Computed values

PET-OMAD-S (machine-learned potential) predicts that Hf$_{2}$CN [P4/nmm, no. 129] has a volume of 11.8 Å³/atom.
SevenNet-l3i5 (machine-learned potential) predicts that ordered Mg$_{0.2}$Zn$_{0.8}$O [Immm, no. 71] has a volume of 10.1 Å³/atom.
HSE06 hybrid DFT gives GaIn$_{5}$P$_{6}$ [Pm, no. 6] a volume of 24.7 Å³/atom.
r2SCAN meta-GGA predicts that Ir$_{4}$Mn [I4/m, no. 87] (remark: not the ground state) has a volume of 14.1 Å³/atom.
DFT (PBEsol) predicts that AlPdZr$_{2}$ [P4/mmm, no. 123] has a volume of 18.1 Å³/atom.
DFT (PBEsol) predicts that Ta5W4Cu [P4/mmm] has a volume of 16.2 Å³/atom.
DFT (PBEsol) predicts that BaLa2Co [P-3m1] has a volume of 34.3 Å³/atom.
r2SCAN+rVV10 predicts that half-Heusler ZrNiGe [F-43m] has a volume of 16.6 Å³/atom.
r2SCAN+rVV10 predicts that Pb$_{3}$GeSe$_{4}$ [C2/m, no. 12] has a volume of 30.1 Å³/atom.
DFT (PBEsol) gives Ta2NbRu2Cu [P4mm] a volume of 15.3 Å³/atom.
PET-MAD-S 1.6 (machine-learned potential) predicts that CuCs$_{4}$Br$_{3}$ [Cmmm, no. 65] has a volume of 48.9 Å³/atom.
PET-OMAD-S+D3(BJ) (machine-learned potential) predicts that ordered Al$_{0.5}$Ga$_{0.5}$N [P3m1, no. 156] has a volume of 10.7 Å³/atom.
DFT (PBEsol) gives HfTe [P$\bar{6}$m2, no. 187] a volume of 22.7 Å³/atom.
SevenNet-l3i5 (machine-learned potential) gives YNiAs [Cmcm] a volume of 18.5 Å³/atom.
DFT (PBEsol) gives Sn$_{2}$BaO$_{3}$ [Imma, no. 74] a volume of 21.2 Å³/atom.
PET-OMAD-S (machine-learned potential) gives Sn6SiGe3 [Imm2] a volume of 29.3 Å³/atom.